[PBEsol ΔSCF on r2SCAN+rVV10 geometries] clean m-HfO2(001), surface Hf atom (bonded to 5 O, and to O and F of the adsorbate; 1.2 Å below the adsorbate-free surface's top heavy atom) beside reacted hexafluoroacetylacetone (enol) (split into C5HF6O2 (on Hf and O) and H (on O)), coverage = 0.95/nm2 (remark: its lab check passed, but had no case like this; the surface is metastable, as it has a lower form; other products may be lower; less sure for a transition metal in a compound): Hf 4f7/2 BE shift from the substrate signal = 0.08 eV